DFT results

crystal & space group & case & theory & remark & energy of substitution [eV] \\
\hline
Hf$_{2}$ZrS$_{4}$Se$_{2}$ & #156 & antimony incorporated on the selenium sublattice (SbSe) (next to 3 Hf), 1 out of 8 & PET-OMat-S+D3(BJ) (machine-learned potential) & - & 2.51 \\
geikielite (MgTiO3) & R-3 & Ge substituting for O, 1 in 24 & DFT-LDA & doubtful: it includes the strain energy of another functional's geometry & 10.41 \\
ordered Rb$_{0.5}$K$_{0.5}$SbS$_{2}$ & #5 & germanium incorporated on the antimony sublattice (GeSb) (site 2 of 2), 1 out of 8 & r2SCAN+rVV10 & - & 0.72 \\
NaInSb & #1 & tin incorporated on the antimony sublattice (SnSb) (8-fold site), 1 out of 12 & hybrid DFT (HSE06) & - & 0.91 \\
AgCuHgSiS$_{4}$ & #82 & antimony incorporated on the sulfur sublattice (SbS), 1 out of 16 & DFT (r2SCAN) & - & 1.93 \\
InCuHfSe3 & Cmcm & Zn substituting for In, 1 in 6 & DFT (r2SCAN) & doubtful & 1.28 \\
titanium disilicide (TiSi$_{2}$) & #153 & silver incorporated on the titanium sublattice (AgTi), 1 out of 9 & DFT (r2SCAN) & - & 3.36 \\
La$_{5}$Sb$_{3}$ & #193 & bismuth incorporated on the antimony sublattice (BiSb), 1 out of 12 & WC & doubtful: it includes the strain energy of another functional's geometry & 0.46 \\
TaW$_{2}$MoP$_{4}$ & #156 & sulfur incorporated on the phosphorus sublattice (SP) (next to 3 Mo and 3 W), 1 out of 16 & r2SCAN+D3(BJ)-ATM & - & 0.66 \\
MgLa2GeO6 & R-3 & Si substituting for Ge, 1 in 4 & r2SCAN+D3(BJ)-ATM & - & -3.16 \\
ditantalum silicide (Ta$_{2}$Si) & #140 & cadmium incorporated on the silicon sublattice (CdSi), 1 out of 8 & r2SCAN+SOC & - & 3.77 \\
Sc4Rh2PdZn & R-3m & Ta substituting for Sc (next to 1 Pd, 4 Rh and 3 Zn), 1 in 16 & DFT (PBEsol) & - & 1.32 \\
TiMoSi & Pnma & Pt substituting for Mo, 1 in 8 & hybrid DFT (HSE06) & - & -0.20 \\
Cs$_{4}$FeO$_{3}$ & #2 & gold incorporated on the iron sublattice (AuFe), 1 out of 4 & DFT (r2SCAN) & - & 1.96 \\
La$_{2}$Ag$_{4}$ZnAl$_{3}$ & #21 & germanium incorporated on the aluminum sublattice (GeAl) (4-fold site), 1 out of 9 & DFT (PBEsol) & - & -0.33 \\
Ga$_{5}$AlP$_{4}$As$_{2}$ & #6 & antimony incorporated on the phosphorus sublattice (SbP) (site 1 of 4), 1 out of 8 & vdW-DF3-opt2 & doubtful: it includes the strain energy of another functional's geometry & 0.92 \\
manganese aluminum (MnAl) & #221 & gold incorporated on the manganese sublattice (AuMn), 1 out of 16 & r2SCAN-L & doubtful: it includes the strain energy of another functional's geometry & 0.16 \\
SrRh2SiGe & Cmme & As substituting for Si, 1 in 6 & DFT (r2SCAN) & - & 0.20 \\
Ta2Sn3Se10 & P-1 & Bi substituting for Sn (site 1 of 2), 1 in 6 & HSE06+D3(BJ) & - & 0.83 \\
Zr$_{4}$MoIr$_{3}$ & #139 & ruthenium incorporated on the iridium sublattice (RuIr) (site 2 of 2), 1 out of 12 & AM05 & doubtful: it includes the strain energy of another functional's geometry & 0.44 \\
In$_{3}$Te$_{4}$ & #166 & tin incorporated on the indium sublattice (SnIn) (site 1 of 2), 1 out of 12 & r2SCAN+D3(BJ) & doubtful & 0.34 \\
YTaN$_{2}$ & #62 & bismuth incorporated on the yttrium sublattice (BiY), 1 out of 8 & r2SCAN+D3(BJ) & - & 6.81 \\
B$_{2}$PAs & #8 & selenium incorporated on the phosphorus sublattice (SeP), +1.2% biaxial strain in the (10-10) plane (cubic {211}), 1 in 9 substituted & MACE-MPA-0 (machine-learned potential) & - & 1.15 \\
BeO & P42/mnm & H substituting for O, 1 in 32 & DFT (r2SCAN) & - & 9.29 \\
6H-silicon carbide & - & tin incorporated on the carbon sublattice (SnC) (site 3 of 3), 1 out of 24 & r2SCAN+D3(BJ) & doubtful: the cell, or its vacuum, may be too small for this result & 8.99 \\
C14 Laves phase ScTc2 & P63/mmc & Zr substituting for Sc, 1 in 12 & DFT-LDA & doubtful: it includes the strain energy of another functional's geometry & -0.11 \\
ordered Mg$_{0.25}$Cd$_{0.75}$Se$_{0.25}$Te$_{0.75}$ & #38 & chlorine incorporated on the selenium sublattice (ClSe), 1 out of 4 & r2SCAN+D3(BJ) & doubtful & 0.67 \\
AgGa$_{6}$Sn & #123 & magnesium incorporated on the silver sublattice (MgAg), 1 out of 4 & hybrid DFT (HSE06) & doubtful: it includes the strain energy of another functional's geometry & -0.47 \\
PbB4O7 & Pmn21 & In substituting for Pb, 1 in 4 & DFT (r2SCAN) & - & 1.25 \\
ordered Sn$_{0.25}$Ge$_{0.125}$Si$_{0.625}$ & #156 & gallium incorporated on the germanium sublattice (GaGe) (site 2 of 2), 1 out of 6 & PET-OMat-S (machine-learned potential) & - & 0.21 \\
Cs2PoAt6 & Fm-3m & Te substituting for Po, 1 in 4 & PET-MAD-S 1.6 (machine-learned potential) & - & 0.58 \\
indium antimonide (InSb) & #156 & silicon incorporated on the antimony sublattice (SiSb), 1 out of 18 & SevenNet-0 (machine-learned potential) & - & 0.84 \\